Simulation summary

When Cl substituting for F in BaCuSeF (space group P4/nmm) (1 in 8) is calculated with r²SCAN, the substitutional energy is 3.00 eV.